SevenNet-0+D3(BJ) (machine-learned potential) predicts that CH8N4O4Te (space group P-1) (+2% biaxial strain in the (100) plane) has a volume of 9.7 Å3/atom. DFT-HSE06 predicts that GaFeCr2N (space group P4/mmm) has a largest atomic spin magnetic moment of 2.586 μB. DFT-r2SCAN gives Ag2NiPd9 (space group P4/mmm) (-3% biaxial strain in the (001) plane, other dimensions held) (remark: doubtful: the k-mesh, or the interpolation on it, may be too coarse) a net spin moment of 0.21 μB per atom. DFT-r2SCAN gives Ti2Co2SiGe (space group Pmc21) (Pmc21 order with 25% unlike pairs) a near-Fermi-level density of states (DOS, window half-width ≈ 0.4 eV) of 0.707 states/eV per atom. Experimentally, unstrained SiC (6H, P63mc) has an electron mass of 0.61 m_e. DFT (LDA) gives 6H-carborundum (+3.6% shear strain between [11-20] and [1-100]) (remark: doubtful: the result may have an error that comes from the set-up or the analysis) a CBM effective mass of 0.42 m_0. PBEsol+DMFT gives MnCsSb (space group P4/nmm) a largest screened d-shell local moment in the paramagnetic phase of 4.668 μB and a largest instantaneous d-shell magnetic moment of 4.706 μB. DFT (LDA) predicts that NiPtCoCu3 (space group P4mm) (remark: doubtful: it includes the strain energy of another functional's geometry) has a ΔHf of 0.12 eV/atom. rSCAN predicts that Ge7Si (space group Cm) (+0.75% uniaxial strain along [100]) has a volume of 22.7 Å3/atom.